Calculated properties

1. Ga2AlBSb4 in P3m1: WC density of states within about 0.2 eV of the Fermi level 0.050 states/eV per atom